{"formula": "AuCu2Ir6Ta3", "sg": "Immm, orthorhombic", "xc": "r²SCAN+SOC", "remark": "doubtful: it includes the strain energy of another functional's geometry", "alloy formation enthalpy from the I4/mmm parent compounds TaIr2Cu and TaIr2Au [meV per atom]": 2.474}